First-principles data

optPBE-vdW run on orthorhombic LiHS in No. 40 finished: heat of formation = -0.88 eV atom⁻¹; vs measured: LiHS (phase not stated): formation enthalpy = -60.1 kcal/mol (298 K)